the zirconium tantalum gallium carbide ZrTaGaC in P-3m1 was studied in PET-MAD-S 1.6 (machine-learned potential), where its softest optical mode frequency at q = 0 (negative if unstable) equals 70.97 cm⁻¹.